compound & case & functional & remark & quadrupole coupling eQVzz/h of ⁷⁵As [MHz] & net spin on the atom (in its Voronoi cell) [electrons] \\
\hline
zinc blende AsGa & H$_\text{i}$-V$_\text{Ga}$ pair, charge 0, spin 1, about Cs symmetry, nucleus: As with 4 Ga at 2.45 to 2.48 Å, 4.08 Å from the atom with the most spin, mean of 2 alike & PBEsol on HSE06 geometries & the ground state is unsure; not a gapped ground state in this method & 9.18 & 0.039 \\